First-principles data

When LaIr3AuB (P6/mmm) is calculated with r2SCAN meta-GGA, the states at Fermi level with spin-orbit coupling is 0.73 per eV per atom.
We ran r2SCAN meta-GGA on Zr5InS8 (C2/m, No. 12) and found that its plasma frequency is 1.88 eV, its rms Fermi velocity is 2.25 ×10⁵ m/s, its resistivity times mean free path is 34.3 ×10⁻¹⁶ Ω m², its lowest plasma frequency is 1.22 eV, its highest plasma frequency is 2.65 eV and its resistivity times mean free path along best axis is 18.7 ×10⁻¹⁶ Ω m².
We ran r2SCAN meta-GGA on Mg5Sc6Sb (Cmmm, No. 65) and found that its magnetic moment is 0.00 μB/atom.
When Pa2SrRb2O7 (I4/mmm, No. 139) is calculated with r2SCAN meta-GGA, the energy above hull is 33 meV/atom, the cohesive energy is 6.26 eV/atom, the density is 6.27 g/cm³ and the formation energy with spin-orbit coupling is -3.284 eV/atom.
We ran r²SCAN+U+rVV10 on KMnTiCl6 (C2/c) and found that its volume is 26.9 Å³/atom.
When Al7AuLa2 (P-4m2, No. 115) is calculated with r2SCAN meta-GGA, the calculated band gap with spin-orbit coupling is 0.00 eV.
We ran r2SCAN meta-GGA on Mo2Sc5C7 (Cmmm, No. 65) and found that its interband ε2 (3 eV) is 14 and its interband ε2 (5 eV) is 8.0.
We ran r2SCAN meta-GGA on CaNiPt3B (Cmmm) and found that its resistivity times mean free path along worst axis is 27.9 ×10⁻¹⁶ Ω m².
When C4H12Si (Pnma, No. 62) is calculated with r²SCAN+rVV10, the nearest neighbours (C–H) is 1.09 Å and the nearest neighbours (Si–C) is 1.87 Å.
We ran r²SCAN+rVV10 on Sr5Se7 (P-1) and found that its formation energy is -1.87 eV/atom.
When C13H14O2S2 (P-1, No. 2) is calculated with r²SCAN+rVV10, the volume is 9.7 Å³/atom.
When K2PdO2 (Immm) is calculated with r2SCAN meta-GGA, the mean Bader basin volume (K) is 17.5 Å³, the mean Bader basin volume (Pd) is 17.7 Å³ and the mean Bader basin volume (O) is 13.9 Å³.
We ran r2SCAN meta-GGA on CrPd5Cu4 (P4/mmm) and found that its mean Bader charge (Cr) is 0.91 e, its mean Bader charge (Pd) is -0.38 e and its mean Bader charge (Cu) is 0.24 e.
When YMgAg4 (C2/m) is calculated with r2SCAN meta-GGA, the interband ε2 (0.5 eV) is 45, the interband ε2 (0.75 eV) is 28, the interband ε2 (1 eV) is 26, the interband ε2 (1.25 eV) is 24, the interband ε2 (1.5 eV) is 18 and the interband ε2 (2 eV) is 11.
When SrPd2As2 (I4/mmm) is calculated with r2SCAN meta-GGA, the absorption of a small sphere in water (400 to 700 nm) is 21 μm²/μm³ and the absorption of a small sphere in water (700 to 1350 nm) is 10 μm²/μm³.
We ran HSE06 hybrid DFT on ordered LaAgGe0.5Si0.5 (P-6m2, No. 187) and found that its calculated band gap is 0.00 eV.